Calculated properties

r2SCAN+rVV10 predicts that a C atom (in C5O5W; bonded to O and W; C-O 1.14 Å, C-W 2.07 Å; one of 4 alike) of the adsorbed product of the step W(CO)6 → W(CO)5* + CO on hydroxylated monoclinic HfO2 (-111) facet with 2.3 terminal OH and 2.3 μ-OH groups per nm² (coverage 0.76 per nm²) (remark: the product may have lower forms) has a z coordinate relative to the highest non-hydrogen atom of the slab without adsorbate of 2.2 Å.